| crystal | symmetry | case | theory | result |
|---|---|---|---|---|
| La$_{2}$CoPdGe$_{4}$Si$_{2}$ | P4mm | periodic 1/1 multilayer | HSE06 | calculated E$_{g}$ 0.00 eV |
| La$_{2}$Pt$_{2}$CuAuZn$_{4}$ | P2$_{1}$/m | periodic 2/2 multilayer | GGA-PBEsol | volume per atom 18.9 Å³/atom |
| hafnium gallium germanide (Hf$_{4}$GaGe) | P4/nbm | periodic 1/1 multilayer | GGA-PBEsol | average DOS within approximately ±0.4 eV of the Fermi level 0.742 states/eV per atom |
| Lu2TaNbO8 | C2 | 1 + 1 superlattice | GGA-PBEsol | ΔH$_{f}$ -3.25 eV/atom |